DFT results

Formula	Space group	Case	Theory	Remark	Result
4H-SiC	P63mc	Fe on C's site, 4H polytype, quasi-cubic (k) C site, neutral, Fe relaxed off the site, like an interstitial beside a vacancy	PBEsol (partly with r2SCAN force constants) + T-matrix	not checked against measurements; from a small supercell, whose images affect the defect strongly	lowest resonant phonon-scattering frequency (sharp or broad, from the scattering phase shifts) 3.8 THz
an N vacancy near the interface of Al2SiO5 on GaN(0001)	-	1.5 Å into the GaN from interface 1, the Ga face, (0001), of GaN against Al2SiO5	TASK	one site in one model; shallow levels aren't counted; the defect moves or rebonds away from this site; includes a wider rearrangement of the stack	stable charge with the Fermi level at the VBM of GaN 3 e; stable charge with the Fermi level at the CBM of GaN -1 e
freestanding Hf0.5Zr0.5O2 membrane with (201) faces and 12 cation layers, derived from the antipolar orthorhombic Pbca polymorph	-	clean slab, Hf and Zr on alternating planes, indexed to a 10.0 × 5.2 × 5.1 Å bulk cell	LDA on r2SCAN+rVV10 geometries	not checked against measurements	surface energy (mean of both faces) 1.76 J/m²; energy relative to the bulk monoclinic (P21/c) phase 369.1 meV per cation; energy of the crystal that it was cut from relative to the bulk monoclinic (P21/c) phase 26.8 meV per cation; magnitude of the difference between its faces' vacuum levels 0.00 eV
Cl-covered InP(110) at a coverage of 1.4 Cl atoms/nm², starting from the clean surface	-	surface area of 1.47 nm² per cell	r2SCAN+rVV10	a rebuilt layer, which a real surface needn't reach	mean Bader charge before the modification (lifted surface In bonded to 2 Cl of the added atoms) 0.87 e; mean Bader charge after the modification (lifted surface In bonded to 2 Cl of the added atoms) 1.26 e; mean length of the intact back bonds to P before the modification (lifted surface In bonded to 2 Cl of the added atoms) 2.509 Å; mean length of the intact back bonds to P after the modification (lifted surface In bonded to 2 Cl of the added atoms) 2.590 Å
Ta(CH3)2(NH2)Cl2* dissociation into Ta(CH3)2Cl2* + NH2* on the nitrogen-terminated (10-11) surface of ε-TaN	-	-	rev-vdW-DF2	this method missed its lab check; a bond is so stretched that an adsorbate may be little more than its pieces	activation barrier from the adsorbed reactant 0.31 eV
θ-Al2O3	C2/m	Ga on Al's site next to a vacancy of O, charge -1, spin 1/2, on the Al site with 4 O at a mean 1.77 Å and the O site with 3 Al at a mean 1.79 Å, about C1 symmetry, nucleus: O with 2 Al at 1.80 to 1.84 Å and 1 Ga at 1.91 Å, 4.36 Å from the atom with the most spin	HSE06	-	principal ¹⁷O hyperfine value (smallest in size) -56.4 MHz; principal ¹⁷O hyperfine value (middle in size) -57.0 MHz; principal ¹⁷O hyperfine value (largest in size) -75.4 MHz; core-polarization part of the isotropic ¹⁷O hyperfine coupling 3.92 MHz
interstitial H in amorphous In-Ga-Zn oxide (In:Ga:Zn = 3:1:1)	-	168-atom sample no. 2	HSE06 (relaxed in HSE06)	a learned potential made the glass; the activation energy is too high, to judge by measurements	long-range migration barrier from the deepest site (charge +1) 1.29 eV
Ti(N(CH3)2)2Cl2 adsorbed on Si-terminated C54-TiSi2(111) precovered with 8.8 Si per nm²	-	in-plane cell area 1.82 nm²	optB88-vdW//rev-vdW-DF2	the same calculation in rev-vdW-DF2 missed its lab check on clean surfaces; the search may have missed a lower arrangement of the layer	adsorption energy (negative if bound) -1.02 eV
amorphous In-Ga oxide (In:Ga = 1:5)	-	O atom (bonded to 1 In and 2 Ga; 3.23 Å from the defect) at an O vacancy (charge 0; the missing O was bonded to 2 In and 2 Ga; nearest metals Ga at 1.0 Å, Ga at 2.2 Å, In at 2.2 Å, In at 2.8 Å and Ga at 3.2 Å)	LAK on r2SCAN geometries	such values missed their lab check; a learned potential made the glass	quadrupole coupling C_Q of ¹⁷O 5.33 MHz
Mo vacancy near the amorphous SiO2/monolayer MoS2 interface	-	depth 3.1 Å in the MoS2 monolayer from interface 1, 6 S neighbours	r2SCAN+rVV10	one site in one model; includes a wider rearrangement of the stack; the carrier is trapped on other atoms nearby; not converged with the cell's size; a broken-symmetry spin state; the same calculation in HSE06 missed its lab check	effective correlation energy U (charge -2) 0.76 eV
amorphous SiO2 with a surface OH density of 4.1 nm⁻²	-	Hf atom (in C12H28HfO4; bonded to 4 O, and to O of the surface) of reacted Hf(OiPr)4 (split into C9H21HfO3 (on O) and C3H7O (on Si)), adsorbate coverage of 0.34 per nm²	HSE06 ΔSCF on r2SCAN+rVV10 geometries	its lab check passed, but had no case like this; one small patch, and a learned potential made the glass; the surface is metastable, as it has a lower form; its calibration, in a metal, may not carry over; other products may be lower; less sure for a transition metal in a compound	core-level Hf 4f7/2 binding energy (from the vacuum level of the adsorbate-free surface, calibrated to one measured line) 21.31 eV
monoclinic hafnium(IV) oxide	P21/c	Al substituting for Hf paired with Al substituting for Hf, total magnetic moment 1 μB for q = +1 and 0 μB for q = 0	HSE06	the same atoms are lower as another defect; such barriers missed their lab check, and real ones can be far lower	classical capture barrier from the configuration-coordinate curves (electron capture at charge +1) 2.06 eV
diamond (Fd-3m) with Al on 1.56% of the C sites (2.8×10²¹ cm⁻³)	-	periodic array of neutral dopants, at the undoped r2SCAN lattice, no spin-orbit coupling	LAK on r2SCAN geometries	not checked against measurements; its carriers are neither clearly free nor bound; the valence band edge is ill-defined	shift on doping of the lowest level into which the valence band edge splits (minority spin) -1.017 eV; spectral weight of the lowest level into which the valence band edge splits (minority spin) 31 %; shift on doping of the second-lowest level into which the valence band edge splits (minority spin) 0.641 eV; spectral weight of the second-lowest level into which the valence band edge splits (minority spin) 65 %
RhAl (rhodium aluminide)	Pm-3m	fully relaxed (110)[001] shear deformation	RPBE	-	true shear stress (at 1.4% shear strain) 1.46 GPa; true shear stress (at 3.5% shear strain) 3.60 GPa; true shear stress (at 7% shear strain) 6.86 GPa; true shear stress (at 10.5% shear strain) 9.63 GPa; true shear stress (at 14% shear strain) 11.8 GPa; true shear stress (at 17.5% shear strain) 13.2 GPa
GaP	F-43m	interstitial Ni at the Ga core of the 30° Shockley partial, Burgers vector 1/6⟨112⟩, line along ⟨110⟩, glide plane (111), core structure: glide set, with its core atoms paired along the line, one defect per 15.4 Å of line	r2SCAN	this method missed its lab check in Si	binding energy to the dislocation (positive if they attract, charge 0) 0.61 eV; binding energy to the dislocation (positive if they attract, charge +1) 0.72 eV
SiH3Cl adsorbed on bare monoclinic ZrO2(-111)	-	coverage 0.75 per nm², intact	ωB97M-V//r2SCAN+rVV10	not checked against measurements; at best metastable, as a reacted form is lower in r2SCAN+rVV10	adsorption energy (negative if bound) -1.11 eV